Calculated properties

* CuSn2 [C2/m]: GGA-PBEsol density of states within about 0.2 eV of the Fermi level 0.367 states/eV per atom, Drude plasma energy (mean over directions) 7.882 eV, resistivity times mean free path, ρλ (mean over directions) 9.126 10⁻¹⁶ Ω m²
* CGa2Sc6 [Fm-3m], at the lattice parameters of Sc6Ga2O: GGA-PBEsol (remark: doubtful: the average over energy may be far from the value at the Fermi level itself, and can even change the other way) density of states within about 0.2 eV of the Fermi level 0.737 states/eV per atom
* C2N2TaTi3 [P3m1]: MS0 density of states within about 0.2 eV of the Fermi level 0.289 states/eV per atom
* N4Nb2VZr [Pmm2]: HSE06 density of states within about 0.2 eV of the Fermi level 0.353 states/eV per atom
* AlSeZr [P4/nmm]: optPBE-vdW density of states within about 0.2 eV of the Fermi level 0.535 states/eV per atom
* BaN2 [C2/c]: WC density of states within about 0.2 eV of the Fermi level 0.469 states/eV per atom, Drude plasma energy (mean over directions) 4.780 eV, resistivity times mean free path, ρλ (mean over directions) 12.79 10⁻¹⁶ Ω m²
* HfPtGe2 [P4/nmm], on the lattice of HfCoGe2: GGA-PBEsol density of states within about 0.2 eV of the Fermi level 0.394 states/eV per atom
* CCo2RuSc [P4/mmm], -2% biaxial strain parallel to (001): TASK density of states within about 0.2 eV of the Fermi level 0.300 states/eV per atom, spin polarisation near the Fermi level -56.10 %, largest spin moment on one atom 0.640 μB
* As2EuMg2 [P-3m1], -1% biaxial strain parallel to (0001): LDA density of states within about 0.2 eV of the Fermi level 0.928 states/eV per atom, spin polarisation near the Fermi level 97.84 %, largest spin moment on one atom 6.738 μB
* MoTa2W4 [R-3m], -0.8% axial strain in the [0001] direction: HSE06 density of states within about 0.2 eV of the Fermi level 0.302 states/eV per atom, energy relative to the unstrained cell 0.899 meV/atom, uniaxial stress, positive in tension -2.271 GPa
* CuRhScZr [F-43m], at a pressure of 6 GPa: LDA density of states within about 0.2 eV of the Fermi level 0.713 states/eV per atom, mean Fermi velocity 4.075 10⁵ m/s
* La2N [P4/mmm]: WC density of states within about 0.2 eV of the Fermi level 0.771 states/eV per atom, mean Fermi velocity 4.653 10⁵ m/s
* LuO [P6_3/mmc]: HSE06 density of states within about 0.2 eV of the Fermi level 0.327 states/eV per atom, mean Fermi velocity 5.787 10⁵ m/s
* CY2 electride [R-3m]: HSE06 density of states within about 0.2 eV of the Fermi level 0.567 states/eV per atom, mean Fermi velocity 2.235 10⁵ m/s
* Al2Au3Ta [P4/mmm]: HSE06 density of states within about 0.2 eV of the Fermi level 0.287 states/eV per atom
* CoGa2Nb [P4/mmm]: AM05 density of states within about 0.2 eV of the Fermi level 0.541 states/eV per atom, mean Fermi velocity 3.981 10⁵ m/s, spin polarisation near the Fermi level 13.70 %, largest spin moment on one atom 0.358 μB
* Cr2Zn [I4/mmm], at the lattice parameters of Cr2Al: GGA-PBEsol density of states within about 0.2 eV of the Fermi level 0.836 states/eV per atom, mean Fermi velocity 2.129 10⁵ m/s
* TiRh2Zn [Fm-3m]: r²SCAN density of states within about 0.2 eV of the Fermi level 0.140 states/eV per atom, Drude plasma energy (mean over directions) 2.410 eV, resistivity times mean free path, ρλ (mean over directions) 46.22 10⁻¹⁶ Ω m²
* BaAu2P4 [I4/mmm]: LDA (VWN) density of states within about 0.2 eV of the Fermi level 0.407 states/eV per atom
* Mo4TaTi [P-3m1]: LDA density of states within about 0.2 eV of the Fermi level 0.738 states/eV per atom
* AlMo [Cmmm]: LDA density of states within about 0.2 eV of the Fermi level 0.564 states/eV per atom, mean Fermi velocity 6.730 10⁵ m/s
* C5Ta2W3 [P-6m2], at the lattice parameters of W3Mo2C5: r2SCAN-L density of states within about 0.2 eV of the Fermi level 0.419 states/eV per atom
* AuLa2PtZn4 [Amm2]: optB88-vdW density of states within about 0.2 eV of the Fermi level 0.630 states/eV per atom
* LuSi2 [I4_1/amd]: MS0 density of states within about 0.2 eV of the Fermi level 0.323 states/eV per atom